Simulation summary

Calculations on triclinic C10H8CdClN3O2 in P-1 with r2SCAN+SOC yield a valence spin splitting of 0.00 meV, a valence spin splitting coefficient α of 0.00 eV Å, a conduction spin splitting of 0.00 meV and a conduction spin splitting coefficient α of 0.00 eV Å. Calculations on orthorhombic CsI3 in Pnma with r2SCAN+SOC yield a valence spin splitting of 0.00 meV, a valence spin splitting coefficient α of 0.00 eV Å, a conduction spin splitting of 0.00 meV and a conduction spin splitting coefficient α of 0.00 eV Å. With DFT (r2SCAN), we obtain for La2Ag4ZnAl3 in P-4m2 a width of hyperbolic range of 0.00 eV and a mean interband ε2 from 800 to 2500 nm of 34. With DFT (r2SCAN), we obtain for orthorhombic Pd2Ga in Pnma a bulk modulus of 166 GPa. With hybrid DFT (HSE06), we obtain for hexagonal (NH4)2MnF6 in P6_3mc a calculated band gap of 5.70 eV. With DFT (r2SCAN), we obtain for orthorhombic Ta2Nb10RuAu3 in Pmmm a states at Fermi level with spin-orbit coupling of 1.12 per eV per atom. Calculations on orthorhombic Mg2Pd3Al in Cmmm with DFT (r2SCAN) yield a formation energy of -0.80 eV/atom. With DFT (r2SCAN), we obtain for monoclinic Y2AlGe6 in C2/m a bulk modulus of 82 GPa. Calculations on Cu3Si in Cmmm with DFT (r2SCAN) yield an electrons per atom (filled shells, Cu 3d) of 9.7, a band centre from the Fermi level (filled shells, Cu 3d) of -3.74 eV, an electrons per atom (filled shells, Si 3p) of 3.2 and a band centre from the Fermi level (filled shells, Si 3p) of -5.08 eV. Calculations on orthorhombic SrYO(BO3) in Pnma with DFT (r2SCAN) yield a field gradient Vzz (Sr) of -8.89 ×10²¹ V/m², a field gradient's asymmetry (Sr) of 0.36, a quadrupole coupling size (Sr) of 65.5 MHz, a highest NQR line (Sr) of 10.8 MHz, a field gradient Vzz (Y) of 11.4 ×10²¹ V/m² and a field gradient's asymmetry (Y) of 0.16. Calculations on Cu3GeO4 in Pmn21 with r2SCAN+U yield a nearest neighbours (Ge–O) of 1.74 Å and a nearest neighbours (Cu–O) of 1.91 Å. With DFT (r2SCAN), we obtain for orthorhombic Sc2Pt3Si2 in Pbam an elastic constant (C44) of 102 GPa, an elastic constant (C55) of 106 GPa and an elastic constant (C66) of 110 GPa. Calculations on tetragonal La2MnCdAs2O2 in P-4m2 with DFT (r2SCAN) yield a calculated least direct gap of 1.50 eV. With DFT (r2SCAN), we obtain for orthorhombic TiMnAs in Pnma an elastic constant (C44) of 89.6 GPa, an elastic constant (C55) of 75.1 GPa and an elastic constant (C66) of 118 GPa. With DFT (r2SCAN), we obtain for monoclinic Ac2Fe2Ge2N in C2/m a calculated band gap of 0.00 eV. With DFT (r2SCAN), we obtain for tetragonal ScAl2Si in I4/mmm an interband ε2 (0.5 eV) of 37, an interband ε2 (0.75 eV) of 29, an interband ε2 (1 eV) of 32, an interband ε2 (1.25 eV) of 29, an interband ε2 (1.5 eV) of 33 and an interband ε2 (2 eV) of 29.